Computed values

PET-OMat-S (machine-learned potential) gives a two-dimensional structure of GeBi2S2Te2 (uniaxial strain of +3.2% in the sheet plane, transverse to the shortest primitive vector, no Poisson relaxation) (remark: without LO-TO splitting) a highest optical phonon frequency at Γ of 209 cm^-1. PET-MAD-S 1.6 (machine-learned potential) gives Nb2AlC MAX phase in P63/mmc (at 12 GPa) (remark: without LO-TO splitting) a highest optical phonon frequency at Γ of 660 cm^-1. PET-MAD-S 1.6 (machine-learned potential) predicts that B2 AlNi in Pm-3m (+4.5% biaxial (111) strain at constant perpendicular cell length) (remark: without LO-TO splitting) has a highest optical phonon frequency at Γ of 295 cm^-1. MACE-MPA-0 (machine-learned potential) gives MnFePd3Ni3 in P4mm (remark: without LO-TO splitting) a highest optical phonon frequency at Γ of 238 cm^-1. RPBE gives CsCl-type IrAl (remark: without LO-TO splitting) a highest optical phonon frequency at Γ of 275 cm^-1. PBE predicts that GaLuO3 in R32 (remark: without LO-TO splitting) has a highest optical phonon frequency at Γ of 603 cm^-1. PET-MAD-S 1.6 (machine-learned potential) gives ZrVSi2 in R-3m (remark: doubtful: it relaxed to a cell whose proportions differ from the given one's by over 8%; without LO-TO splitting) a highest optical phonon frequency at Γ of 415 cm^-1. PBEsol gives B1 niobium(IV) carbide (remark: without LO-TO splitting) a highest optical phonon frequency at Γ of 543 cm^-1. Experiment gives it a zone-centre TO phonon of 17 THz (zone-centre optical mode, TO and LO not distinguished).